Simulation summary

Calculations on the (010) surface of SrCO3 (space group P21/m) (7.6 Å film) with LDA yield an E_vac − E_VBM of 6.03 eV.
Calculations on the RbLiGeF6 (11-20) surface (space group #149) (5.2 Å thick film) with r2SCAN yield an E_vac − E_VBM of 9.47 eV.
Calculations on the Mo2RuTe4 (010) surface (space group #2) (13.9 Å thick film) with LDA yield an E_vac − E_VBM of 4.98 eV.
With r2SCAN+D3(BJ), we obtain for a two-dimensional structure of Zr3S2Se3Te (space group #8) (layer count 1) an E_vac − E_VBM of 5.44 eV.